crystal; space group; system; method; result
triclinic intermetallic Mn4Al11; No. 2; (101) surface; r²SCAN; E_surf 1.5 J/m2
infinite-layer CuCaO2; -; -; r2SCAN+U; cell volume per atom 12 A^3/atom
orthorhombic magnesium mercury cadmium sulfide (Mg2HgCdS4); No. 31; -; r2SCAN+rVV10; magnetization M 0.0 μB per atom
orthorhombic yttrium iridium silicide (Y2Ir3Si4); No. 64; -; r²SCAN; enthalpy of formation -1.0 eV/atom
orthorhombic GaAgS2; -; -; the study of doping limits (r2SCAN, against HSE06's band edges); "n-type doping limit below the CBM 0.63 eV; p-type dopability limit above the valence band edge -0.04 eV; lower of the two doping limits, each measured into the gap from its band edge -0.04 eV"
Sc3AsTe2; R-3m; -; r2SCAN+rVV10; enthalpy of formation -1.5 eV/atom
chalcopyrite MgSiAs2; -; -; r²SCAN; high-frequency dielectric constant ε_∞ (r2SCAN) 8.66
tetragonal hafnium nitride (Hf4N5); No. 87; -; r²SCAN; "shear modulus μ 150 GPa; tensile modulus 369 GPa"
HgZn3Se4; Pmn21; -; TASK; theoretical smallest vertical gap minus fundamental gap at the TASK level 0.00 eV
HfTi3N4; Cmmm; -; PBEsol; "mass density 7.95 g/cm^3; formation energy with respect to competing phases 31 meV per atom; DOS at the Fermi level 0.41 per eV per atom"
monoclinic CuLaTeS; No. 14; (110) surface; r²SCAN; E_surf 0.6 J/m2
6H-SiC; P63mc; Sb on Si's site; the study of a defect (r2SCAN, against HSE06's band edges); ΔE_f of the defect at midgap under optimal growth conditions for its formation 2.93 eV